Calculated properties

Compound & Space group & System & Theory & Remark & Substitutional energy [eV] \\
\hline
MgTiIrGa & F-43m & Ta substituting for Ti, 1 in 16 & DFT (r2SCAN) & - & 1.73 \\
monoclinic NbVMo$_3$ & C2/c, #15 & $\mathrm{Ti_{Mo}}$ defect (next to 7 Mo, 6 Nb and 1 V), substituted fraction x = 1/18 & DFT (r2SCAN) & - & 0.08 \\
hexagonal Pt$_3$In$_2$ & P6$_3$/mmc, #194 & $\mathrm{Cd_{In}}$ defect (site 2 of 3), substituted fraction x = 1/16 & r²SCAN+SOC & doubtful: it includes the strain energy of another functional's geometry & 0.76 \\
hexagonal Sr$_3$NBi & P6$_3$/mmc, #194 & $\mathrm{S_{N}}$ defect, substituted fraction x = 1/6 & DFT (r2SCAN) & doubtful & -1.31 \\
Ti3SiO & Cmcm & Br substituting for O, 1 in 6 & DFT (PBEsol) & - & 7.00 \\
tetragonal AgAuGa$_2$Se$_4$ & I$\bar{4}$, #82 & $\mathrm{Si_{Ga}}$ defect (site 1 of 2), substituted fraction x = 1/10 & vdW-DF-cx & doubtful: it includes the strain energy of another functional's geometry & 1.50 \\
orthorhombic Ca$_2$Pd$_3$AuGa$_4$ & C222, #21 & $\mathrm{Zn_{Ga}}$ defect (site 2 of 3), substituted fraction x = 1/12 & PET-MAD-S 1.6 (machine-learned potential) & - & 0.25 \\
1T-VS$_2$ & - & $\mathrm{Br_{S}}$ defect, substituted fraction x = 1/18 & r²SCAN+D3(BJ) & doubtful: it includes the strain energy of another functional's geometry & -0.38 \\
orthorhombic Ba$_2$Pt$_5$Au$_5$ & Pmmm, #47 & $\mathrm{Pd_{Au}}$ defect (6-fold site), substituted fraction x = 1/10 & DFT (PBEsol) & - & 0.11 \\
triclinic In$_3$Ga$_2$AsSb$_4$ & P1, #1 & $\mathrm{Mg_{In}}$ defect (next to 1 As and 3 Sb), substituted fraction x = 1/9 & DFT (r2SCAN) & doubtful & -0.04 \\
tetragonal GaGe$_2$Bi & I$\bar{4}$2d, #122 & $\mathrm{Al_{Ge}}$ defect, substituted fraction x = 1/16 & DFT (r2SCAN) & - & 0.23 \\
MgCu4Bi & F-43m & As substituting for Bi, 1 in 4 & DFT (r2SCAN) & - & -0.19 \\